crystal	space group	case	method	remark	result
Pt2PdGe	#69	fixed Pt2NiGe cell	DFT (PBEsol)	-	average nearest-neighbor distance ⟨dNN⟩ 2.500 angstrom; average nearest-neighbor distance at the 2-coordinate Pd site 2.444 angstrom
Ba2NF	#166	under an applied pressure of 4 GPa	BEEF-vdW	-	theoretical minimum vertical band gap 1.051 eV
GaB2NP2	#156	-	DFT (PBEsol)	-	S-wave velocity of the polycrystalline material 5.766 km s⁻¹; Debye temperature from elastic constants 834.2 K
AgHg2BTe4	I-4	-	TASK	doubtful: the gap is so narrow that the bands may be inverted	hole effective mass (harmonic mean over directions) 0.074 mₑ